First-principles data

Formula  Space group  System  Functional  Result
ordered Ba0.5Sr0.5ReO3  Fm-3m  (211) surface plane  DFT-r2SCAN  γ_surf 1.41 J/m2
AlCr2TiN4  P3m1  -  DFT-r2SCAN  mass density 5.12 g/cm3; formation energy ΔE_cp relative to the most competing phases 104 meV atom⁻¹; cohesive energy per atom 5.52 eV atom⁻¹; DOS at E_F 0.26 per eV per atom